Relaxed structures from a DFT study of Ga on Hf's site next to Ga on Hf's site in HfZrO4 (Pc); polar orthorhombic phase, Hf and Zr in alternate (001) planes

They can include metastable forms, forms that only their symmetry keeps from distorting, and reference structures, such as a clean host or a free molecule. Many lattices were held, and may come from another functional. Learned potentials proposed many of the starting structures, and made any amorphous part.

A supercell with the defect (2 Ga, 22 Hf, 96 O and 24 Zr atoms, charge -1, net moment 1 μB), relaxed in HSE06:
144
Lattice="-5.2731 -10.1022 5.0861 -5.25 5.0511 -10.1482 5.2808 -5.0511 -10.1641" pbc="T T T"
Zr -0.125 -1.195 -17.766
O -1.48 -4.878 -16.495
O -1.425 0.193 -16.473
O -0.719 -2.191 -15.975
Hf -2.458 -6.226 -15.233
Hf 0.165 -3.869 -15.244
Hf -2.447 -1.175 -15.228
O -3.81 -5.235 -13.956
O -1.182 -4.883 -13.979
O -3.756 -0.189 -13.917
O -1.157 0.169 -13.945
O -1.903 -7.251 -13.457
O -4.543 -7.912 -13.424
O -4.537 -2.87 -13.43
O 0.728 -2.894 -13.433
O -1.899 -2.2 -13.447
Zr -2.774 -8.906 -12.668
Zr -5.419 -6.242 -12.673
Zr -0.141 -6.238 -12.712
Zr -2.774 -3.867 -12.687
Zr 2.515 -3.897 -12.73
Zr -0.126 -1.209 -12.685
Zr -2.743 1.199 -12.652
O -4.05 -10.276 -11.397
O -1.41 -9.948 -11.408
O -4.05 -5.224 -11.398
O 1.234 -5.244 -11.446
O -1.405 -4.881 -11.434
O 3.849 -4.88 -11.387
O -4.028 -0.184 -11.395
O -1.395 0.172 -11.369
O -3.362 -7.892 -10.884
O -6.009 -7.26 -10.871
O -0.723 -7.266 -10.922
O 1.929 -2.857 -10.926
O -3.339 -2.849 -10.88
O -5.979 -2.198 -10.873
O -0.715 -2.217 -10.903
O -3.338 2.207 -10.874
Hf 0.194 -8.914 -10.152
Hf 0.202 -3.882 -10.182
Hf -2.449 -11.283 -10.143
Hf -5.084 -8.921 -10.131
Hf -2.435 -6.221 -10.14
Hf 2.825 -6.237 -10.148
Hf -5.071 -3.858 -10.131
Hf -2.436 -1.189 -10.131
Hf -5.053 1.18 -10.141
O -3.81 -10.28 -8.88
O -1.173 -9.94 -8.896
O -3.809 -5.226 -8.869
O 1.453 -5.231 -8.883
O -6.442 -4.864 -8.871
O -1.161 -4.877 -8.928
O 4.089 -4.885 -8.881
O -3.791 -0.175 -8.893
O -6.45 0.187 -8.908
O -1.161 0.186 -8.816
O 0.756 -2.838 -8.453
O -1.918 -12.285 -8.363
O -4.555 -7.911 -8.354
O 0.706 -7.905 -8.371
O -1.909 -7.271 -8.405
O -7.171 -7.23 -8.357
O 3.352 -7.238 -8.364
O -4.551 -2.847 -8.358
O -7.206 -2.18 -8.356
O -1.876 -2.207 -8.372
O -4.53 2.2 -8.372
Zr -0.157 -11.291 -7.606
Zr -2.778 -8.91 -7.607
Zr 2.457 -8.906 -7.621
Zr -5.409 -6.22 -7.584
Zr -0.169 -6.205 -7.57
Zr -8.047 -3.857 -7.582
Zr 2.441 -3.87 -7.599
Zr -2.776 -3.843 -7.577
Zr -5.429 -1.165 -7.617
Zr -0.13 -1.226 -7.603
Zr -2.775 1.127 -7.53
O -1.588 -5.061 -6.471
O -4.217 -0.031 -6.437
O -4.056 -10.285 -6.317
O 1.186 -10.275 -6.334
O -1.439 -9.944 -6.329
O -9.328 -5.228 -6.308
O -4.12 -5.152 -6.306
O 1.169 -5.189 -6.28
O -6.711 -4.876 -6.315
O -1.541 -0.13 -6.222
O -0.395 -2.555 -5.886
O -0.725 -12.308 -5.796
O -3.381 -7.886 -5.83
O 1.894 -7.887 -5.816
O -5.996 -7.261 -5.8
O -0.74 -7.302 -5.808
O -8.634 -2.844 -5.799
O -3.263 -2.754 -5.779
O 1.86 -2.778 -5.832
O -5.985 -2.19 -5.807
O -3.36 2.209 -5.784
Hf 0.169 -13.984 -5.065
Hf -2.466 -11.304 -5.062
Hf -5.085 -8.93 -5.055
Hf 0.166 -8.933 -5.066
Hf -2.458 -6.231 -5.071
Hf -7.713 -6.234 -5.036
Hf -5.072 -3.823 -5.041
Ga -2.537 -1.224 -4.918
Ga 0.349 -3.96 -4.846
O -1.111 -4.881 -3.911
O -3.807 -0.205 -3.894
O -3.822 -10.275 -3.792
O -1.196 -9.93 -3.8
O -9.076 -5.21 -3.787
O -3.784 -5.2 -3.8
O -6.429 -4.875 -3.802
O -1.157 0.231 -3.728
O -1.924 -12.3 -3.269
O -4.534 -7.891 -3.299
O -7.192 -7.25 -3.258
O -1.912 -7.226 -3.26
O -4.543 -2.864 -3.258
O -1.902 -2.166 -3.33
O 0.741 -2.883 -3.229
Zr -2.746 -3.84 -2.559
Zr -2.798 -8.897 -2.511
Zr -5.425 -6.243 -2.525
Zr -0.14 -6.226 -2.55
Zr -0.152 -1.198 -2.534
O -1.416 -4.879 -1.301
O -4.106 -10.249 -1.244
O -1.439 -9.921 -1.244
O -4.062 -5.236 -1.247
O -6.035 -7.342 -0.77
O -3.374 -7.898 -0.716
O -3.351 -2.857 -0.734
O -0.74 -2.22 -0.74
Hf -2.458 -11.253 0.03
Hf -2.465 -6.224 -0.009
Hf -5.122 -8.948 0.058
O -3.826 -10.279 1.284
O -3.832 -5.227 1.269
O -4.566 -7.907 1.8
